First-principles data

According to r²SCAN, diffusion of the Ir vacancy along the Σ3 (112)[1-10] symmetric tilt grain boundary in CsCl-type IrAl (remark: not checked against measurements) has a migration barrier in the easiest direction minus the bulk's, plus the segregation energy of -0.59 eV.
According to PBEsol, diffusion of the Mo self-interstitial along the coincidence interface of tetragonal MoSi2(110) with bcc Ta(110) (matched at 3:7 surface cells, rotated by 24.7°, Ta strained by 1.4% and -3.1%) (remark: the same calculation in r2SCAN missed its lab check; an idealized interface; metastable, as the host can rebuild around the defect; the defect's lowest form includes an antisite, and might come apart; may depend on the cell's width) has a migration barrier in the easiest direction minus the bulk's, plus the segregation energy of -3.45 eV.